{"formula": "TaPd3", "sg": "P63/mmc", "case": "(10-10) surface, 14.2 Å film", "xc": "HSE03", "computed E_gap [eV]": 0.00}